DFT results

RuO₂ in P4₂/mnm, tetragonal, He bound to the O vacancy, He with 3 Ru and 1 O neighbors / RPBE on rescaled r2SCAN geometries (remark: not checked against measurements; run without spin, though r2SCAN would give the crystal moments) / binding energy E_b between the vacancy and the He interstitial (zero-point vibrations omitted, positive if binding is favourable): 1.32 eV